Crystal  Case  Functional  Remark  Result
gaseous CHI2  name: diiodomethyl radical  ωB97M-V//ωB97X-D3(BJ)  not checked against measurements  vertical ionization potential 7.84 eV; VEA 0.98 eV; adiabatic EA 1.90 eV; anion VDE 2.79 eV
gaseous Sn(nBu)Cl2  name: butyldichlorotin  B2GP-PLYP-D3(BJ)//ωB97X-D3(BJ)  not checked against measurements  vertical ionization potential 8.32 eV; adiabatic ionization potential 7.29 eV; VEA 2.36 eV; adiabatic EA 3.10 eV; anion VDE 3.47 eV
gaseous PdOF  name: fluorooxopalladium  PBE0-D3(BJ)//ωB97X-D3(BJ)  not checked against measurements  vertical ionization potential 11.12 eV; adiabatic ionization potential 11.01 eV; VEA 2.84 eV; adiabatic EA 2.90 eV; anion VDE 3.00 eV
gaseous Se(OH)(OiPr)  name: hydroxo(isopropoxo)selenium  B2GP-PLYP-D3(BJ)//ωB97X-D3(BJ)  not checked against measurements  vertical ionization potential 8.63 eV; adiabatic EA 0.79 eV; anion VDE 2.89 eV
gaseous AlMe(OH2)  name: aqua(methyl)aluminium  PBE0-D3(BJ)//ωB97X-D3(BJ)  not checked against measurements  vertical ionization potential 6.74 eV; adiabatic ionization potential 6.41 eV
gaseous Sc(MeCp)  name: (methylcyclopentadienyl)scandium  CCSD(T)//ωB97X-D3(BJ)  not checked against measurements  vertical ionization potential 5.50 eV; adiabatic ionization potential 5.44 eV; VEA 0.76 eV; adiabatic EA 0.82 eV; anion VDE 0.84 eV
gaseous CH2FI  name: fluoroiodomethane  PBE0-D3(BJ)//ωB97X-D3(BJ)  -  vertical ionization potential 9.75 eV; adiabatic ionization potential 9.63 eV
gaseous GeCl2  name: germanium dichloride  PBE0-D3(BJ)//ωB97X-D3(BJ)  -  vertical ionization potential 10.35 eV
gaseous Hf(NH2)3  name: triamidohafnium  PBE0-D3(BJ)//ωB97X-D3(BJ)  not checked against measurements  vertical ionization potential 5.97 eV; adiabatic ionization potential 5.79 eV; VEA 0.09 eV; adiabatic EA 0.15 eV; anion VDE 0.35 eV
gaseous PtBr2  name: platinum dibromide  r2SCAN-D4//ωB97X-D3(BJ)  not checked against measurements  vertical ionization potential 9.95 eV; VEA 3.14 eV; adiabatic EA 3.23 eV; anion VDE 3.36 eV
gaseous CH3  name: methyl radical  ωB97M-V//ωB97X-D3(BJ)  not checked against measurements  vertical ionization potential 9.70 eV; anion VDE 0.40 eV
gaseous MoOCl(OEt)  name: chloro(ethoxo)oxomolybdenum  ωB97M-V//ωB97X-D3(BJ)  not checked against measurements  vertical ionization potential 8.61 eV; adiabatic ionization potential 8.18 eV; VEA 1.41 eV; adiabatic EA 1.59 eV; anion VDE 1.73 eV
gaseous Si(CH2SiMe3)Cl3  name: trichloro(trimethylsilylmethyl)silane  r2SCAN-D4//ωB97X-D3(BJ)  not checked against measurements  vertical ionization potential 9.78 eV; adiabatic ionization potential 9.19 eV; anion VDE 2.62 eV
gaseous NI  name: nitrogen monoiodide  PBE0-D3(BJ)//ωB97X-D3(BJ)  not checked against measurements  vertical ionization potential 9.94 eV; adiabatic ionization potential 9.90 eV; VEA 0.98 eV; adiabatic EA with the anion optimized to a complex of weakly interacting fragments 1.33 eV; anion vertical detachment energy (anion consists of loosely bound fragments) 2.96 eV
gaseous La(CF3)2  name: bis(trifluoromethyl)lanthanum  ωB97M-V//ωB97X-D3(BJ)  not checked against measurements; the neutral has a lower form  vertical ionization potential 6.01 eV; adiabatic ionization energy (rearranged cation) 4.22 eV; VEA 0.81 eV; adiabatic electron affinity (AEA) for forming the rearranged anion 2.88 eV
gaseous InMe(OAc)  name: (acetato)(methyl)indium  PBE0-D3(BJ)//ωB97X-D3(BJ)  not checked against measurements  vertical ionization potential 7.56 eV; adiabatic ionization potential 6.47 eV; VEA 1.21 eV; adiabatic EA 1.71 eV; anion VDE 2.15 eV
gaseous MoO2(NH2)  name: amidodioxomolybdenum  CCSD(T)//ωB97X-D3(BJ)  not checked against measurements  vertical ionization potential 8.69 eV; adiabatic ionization potential 8.46 eV; VEA 1.45 eV; adiabatic EA 1.69 eV; anion VDE 1.66 eV
gaseous Al(OAc)3  name: tris(acetato)aluminium  ωB97M-V//ωB97X-D3(BJ)  not checked against measurements  vertical ionization potential 11.14 eV; adiabatic ionization energy (rearranged cation) 9.64 eV
gaseous SnH2(OH2)  name: aquadihydridotin  r2SCAN-D4//ωB97X-D3(BJ)  not checked against measurements  vertical ionization potential 8.14 eV; first adiabatic ionization energy (cation fragmented but still loosely held together) 7.17 eV; VEA 0.32 eV; adiabatic EA with the anion optimized to a complex of weakly interacting fragments 1.23 eV; anion vertical detachment energy (anion consists of loosely bound fragments) 1.74 eV
gaseous Mo(dmae)2  name: bis(2-dimethylaminoethoxo)molybdenum  B2GP-PLYP-D3(BJ)//ωB97X-D3(BJ)  not checked against measurements; a ground state's spin is unsure  vertical ionization potential 5.28 eV; adiabatic ionization potential 4.62 eV
gaseous Ca(allyl)2  name: bis(allyl)calcium  r2SCAN-D4//ωB97X-D3(BJ)  not checked against measurements  vertical ionization potential 6.83 eV; adiabatic ionization potential 6.63 eV; adiabatic EA 0.36 eV; anion VDE 0.63 eV
gaseous ZrF4(thf)  name: tetrafluoro(tetrahydrofuran)zirconium  B2GP-PLYP-D3(BJ)//ωB97X-D3(BJ)  not checked against measurements  vertical ionization potential 11.23 eV; first adiabatic ionization energy (cation fragmented but still loosely held together) 10.11 eV
gaseous AlMe2(OH2)  name: aquadimethylaluminium  ωB97M-V//ωB97X-D3(BJ)  not checked against measurements  vertical ionization potential 5.91 eV; adiabatic ionization potential 4.79 eV; VEA 0.28 eV; adiabatic EA with the anion optimized to a complex of weakly interacting fragments 0.87 eV; anion vertical detachment energy (anion consists of loosely bound fragments) 1.62 eV
gaseous Mo(EtCp)2  name: bis(ethylcyclopentadienyl)molybdenum  ωB97M-V//ωB97X-D3(BJ)  -  vertical ionization potential 5.77 eV; adiabatic ionization potential 5.65 eV